Crystal	Space group	System	Theory	Remark	Result
perovskite-phase SrZrO₃ with Ba occupying 4 of the Sr sites in 8 formula units	-	one SQS supercell at zero stress, Pmm2 symmetry, apc ≤ bpc ≤ cpc	PBEsol on r2SCAN+rVV10 geometries	not checked against measurements	mean Born effective charge of Sr along a 2.48 e; mean Born effective charge of Sr along b 2.54 e; mean Born effective charge of Sr along c 2.69 e; mean Born effective charge of Ba along a 2.69 e; mean Born effective charge of Ba along b 2.66 e; mean Born effective charge of Ba along c 2.73 e
reaction dmap* + O* → CH3N(CH2)CH2CH(CH3)O* + OH* on Ni(111)	-	dmap: 1-dimethylamino-2-propoxide	rev-vdW-DF2	this method missed its lab check	activation barrier from the separately adsorbed reactants 1.46 eV
silicon	Fd3̄m	C interstitial at the 90° Shockley partial dislocation, Burgers vector 1/6⟨112⟩, line along ⟨110⟩, glide plane (111), core structure: glide set, with the single-period reconstruction, one defect per 15.4 Å of line	DFT-r2SCAN	-	distance from C to its nearest atom (at the core, charge 0) 1.82 Å; Löwdin charge of C (at the core, charge 0) -0.78 e; Hirshfeld moment of C (at the core, charge 0) 0.39 μB; distance of its best site from the core's centre (charge 0) 0.6 Å; excess Voronoi volume of its best site in the clean core (charge 0) -0.3 %
STO	Pm3̄m	cubic perovskite structure, relaxed shear deformation along [11̄0] on (110)	DFT-r2SCAN	in r2SCAN the structure is unstable, or nearly so, even before it's strained	distance between the Ti-O neighbours that the load stretches most (at 0% shear strain) 1.953 Å; distance between the Ti-O neighbours that the load stretches most (at 1.4% shear strain) 1.967 Å; distance between the Ti-O neighbours that the load stretches most (at 3.5% shear strain) 1.989 Å; distance between the Ti-O neighbours that the load stretches most (at 7% shear strain) 2.030 Å; distance between the Ti-O neighbours that the load stretches most (at 10.5% shear strain) 2.073 Å; distance between the Ti-O neighbours that the load stretches most (at 14% shear strain) 2.121 Å
the reaction Ni(iPr-amd)2* → Ni(CH3CH(CH2)NC(CH3)NCH(CH3)CH3)(iPr-amd)* + H* on Al/Ni-terminated NiAl(110) precovered with 8.5 H per nm²	-	1.64 nm² cell, iPr-amd: N,N'-diisopropylacetamidinate	harmonic transition-state theory on r2SCAN+rVV10//rev-vdW-DF2	the same calculation in rev-vdW-DF2 missed its lab check on clean surfaces' barriers; may be too fast, as any rise to the separated fragments isn't counted	log10 of the forward rate constant in s⁻¹ (200 °C) 2.3; log10 of the forward rate constant in s⁻¹ (300 °C) 4.3; log10 of the forward rate constant in s⁻¹ (400 °C) 5.8
hydroxylated (1̄11) surface of monoclinic HfO₂ with 2.3 terminal and 2.3 bridging OH groups per nm²	-	surface O atom (bonded to 3 Hf, and to Si of the adsorbate; 1.2 Å below the adsorbate-free surface's top heavy atom) beside reacted SiH3Cl (split into SiH3 (on Hf and O) and Cl (on Hf)), adsorbate coverage of 0.76 per nm²	r2SCAN ΔSCF on r2SCAN+rVV10 geometries	its lab check passed, but had no case like this; other products may be lower	core-level O 1s binding energy (from the vacuum level of the adsorbate-free surface, calibrated to one measured line) 535.75 eV; core-level O 1s binding-energy shift (relative to the substrate's own line) 0.54 eV; initial-state part of the O 1s shift (relative to the substrate's own line) 0.25 eV; final-state (screening) part of the O 1s shift (relative to the substrate's own line) 0.29 eV
Mo(CH2CHCH2)Cp(CO)2 adsorbed on Mo(110) precovered with 4.6 H per nm²	-	1.75 nm² cell	rev-vdW-DF2	a bond is so stretched that an adsorbate may be little more than its pieces; an adsorbed state may be short-lived	net Bader charge on the adsorbate -2.74 e; work function change on adsorption -0.80 eV; highest harmonic wavenumber of the adsorbate 3157 cm-1
OH-terminated α-cristobalite SiO₂(101) bearing 4.9 single Si–OH groups per square nanometer	-	surface O atom (bonded to Si, and to Si of the adsorbate; 0.3 Å below the adsorbate-free surface's top heavy atom) beside the adsorbed product of the step O-Si(nPr)Cl2* + H → O-SiCl2* + C3H8 (earlier: Si(nPr)Cl3 binds at O-H and loses Cl as HCl), adsorbate coverage of 0.61 per nm²	PBEsol ΔSCF on r2SCAN+rVV10 geometries	its lab check passed, but had no case like this; the product may have lower forms	core-level O 1s binding energy (from the vacuum level of the adsorbate-free surface, calibrated to one measured line) 538.25 eV; core-level O 1s binding-energy shift (relative to the substrate's own line) 0.31 eV
gas-phase DEA reaction GaHI + e⁻ → GaI⁻ + H	-	-	CCSD(T)//ωB97X-D3(BJ)	not checked against measurements	thermochemical threshold energy at 0 K 0.53 eV
a (110) superlattice of rutile TiO2 and SiO2	-	1 and 3 cation planes in turn, stress-free, space group Pmm2, the ideal rutile cell's axes a ≤ b	r2SCAN+rVV10	not checked against measurements	lattice constant a 4.304 Å; lattice constant b 4.304 Å; lattice constant c 2.734 Å; volume per formula unit 25.32 Å³; largest deviation of a cell angle from 90° 0.1 degrees
low-density a-InGaZnO₄ (ρ = 5.24 g/cm³)	-	O atom (neighbours Ga at 1.83 Å (which has 4 O), Zn at 1.97 Å (3 O), In at 2.13 Å (5 O); 3.14 Å from the defect) at an O vacancy (charge +1; the missing O was bonded to 1 In, 1 Ga and 1 Zn; nearest metals Ga at 1.5 Å, Zn at 2.0 Å, In at 2.4 Å, Zn at 3.0 Å and In at 3.6 Å)	LAK on r2SCAN geometries	a learned potential made the glass; this form is never the stable one in HSE06	net s spin on the atom (in its PAW sphere) 0.007 electrons; net p spin on the atom (in its PAW sphere) 0.067 electrons
wurtzite beryllia	P6₃mc	H interstitial defect, charge state +1, free-carrier scattering neglected, directionally averaged	r2SCAN + T-matrix and Boltzmann transport	this method missed its lab check on dopants that give free carriers; the defect's scattering is probably a little low; rough, as an atom is too loosely held to be harmonic	lattice thermal conductivity at 300 K (1e17 defects/cm³) 353 W/(m K); lattice thermal conductivity at 300 K (1e18 defects/cm³) 346 W/(m K); lattice thermal conductivity at 300 K (1e19 defects/cm³) 302 W/(m K); lattice thermal conductivity at 300 K (1e20 defects/cm³) 165 W/(m K); lattice thermal conductivity at 300 K (1e21 defects/cm³) 52.5 W/(m K)
amorphous In-Ga-O with In:Ga = 1:2	-	In atom (bonded to 5 O; 2.15 Å from the defect) at an O vacancy (charge 0; the missing O was bonded to 4 In; nearest metals In at 1.9 Å, In at 2.1 Å, In at 2.2 Å, Ga at 3.3 Å and In at 3.6 Å)	DFT-r2SCAN	not checked against measurements; a learned potential made the glass; with the core hole its sign may differ	initial-state In 1s binding-energy shift (relative to its element's mean in the defect-free film) -0.05 eV; initial-state In 1s binding-energy shift (relative to the same atom without the defect) 0.14 eV
amorphous In-Ga-O with In:Ga = 3:1	-	In atom (bonded to 6 O; to 5 O without the defect; 2.82 Å from the defect) at interstitial H (charge -1; as a hydroxyl; nearest metals In at 2.5 Å, In at 2.5 Å, In at 2.8 Å, In at 3.0 Å and In at 3.1 Å)	DFT-r2SCAN	not checked against measurements; a learned potential made the glass; it may ionize in a larger cell; metals trap two of the electrons, and in HSE06 such forms are almost never as stable as charge +1; includes a lasting rearrangement of the glass; without the cell's charged background, about 0.2 eV higher per unit of positive charge; with the core hole its sign may differ	initial-state In 1s binding-energy shift (relative to its element's mean in the defect-free film) 0.01 eV; initial-state In 1s binding-energy shift (relative to the same atom without the defect) 0.07 eV
TiN(111) with a full NH adlayer extending the nitrogen sublattice	-	-	r2SCAN ΔSCF on r2SCAN+rVV10 geometries	its lab check passed, but had no case like this; an idealized termination; its calibration, in a metal, may not carry over	core-level Ti 2p3/2 binding energy (interior line, in the bulk, from the Fermi level, calibrated to one measured line) 454.73 eV
amorphous Ga-Zn oxide (Ga:Zn = 1:2)	-	Ga atom (bonded to 4 O; 3.57 Å from the defect) at an O vacancy (charge 0; the missing O was bonded to 2 Ga and 2 Zn; nearest metals Ga at 1.6 Å, Ga at 1.7 Å, Zn at 2.6 Å, Zn at 2.8 Å and Zn at 3.3 Å)	HSE06 on r2SCAN geometries	such values missed their lab check; a learned potential made the glass; includes a lasting rearrangement of the glass	quadrupole coupling C_Q of ⁷¹Ga 19.1 MHz